According to LDA, a neutral Fe-site vacancy (V_Fe) in monoclinic Zr₂FeSi₂ (C2/m) (30-atom supercell) has a DOS near EF (about ±0.4 eV) of 0.663 states/eV per atom. According to PBEsol, a Sn substitutional on Ga (Sn_Ga) in tetragonal HfGaAl (P4/nmm) (1 out of 8) has a DOS near EF (about ±0.4 eV) of 0.413 states/eV per atom. At the HSEsol level, a neutral Ti-site vacancy (V_Ti) (site 3 of 3) in orthorhombic Ti₄Ni₂P₃ (Amm2) (36-atom supercell) shows a DOS near EF (about ±0.4 eV) of 0.408 states/eV per atom. According to r2SCAN, a Pd substitutional on Ru (Pd_Ru) in tetragonal RuSn₂ (I4/mcm) (1 out of 8) has a DOS near EF (about ±0.4 eV) of 0.531 states/eV per atom. At the HSE06 level, a neutral Si-site vacancy (V_Si) (4-fold site) in tetragonal YNi₃Si₃ (I4/mmm) (28-atom supercell) shows a DOS near EF (about ±0.4 eV) of 0.353 states/eV per atom. At the GFN1-xTB (tight binding) level, a neutral Ti-site vacancy (V_Ti) in trigonal TiMoS₂Se₂ (P3m1) (24-atom supercell) (remark: doubtful: it relaxed to a cell whose proportions differ from the given one's by over 8%) shows a DOS near EF (about ±0.4 eV) of 0.343 states/eV per atom. At the r2SCAN+D3(BJ)-ATM level, Nb substituting for Sc (3-fold site) in Sc3C2Sb (P63/mmc) (1 in 18) (remark: doubtful: the cells may differ in a second way, such as a distortion that only some of them made, so their differences needn't come from the stated change) shows a DOS near EF (about ±0.4 eV) of 0.318 states/eV per atom. At the r2SCAN+D3(BJ)-ATM level, a neutral Mg-site vacancy (V_Mg) in monoclinic MgZn₄ (C2/m) (30-atom supercell) shows a DOS near EF (about ±0.4 eV) of 0.302 states/eV per atom.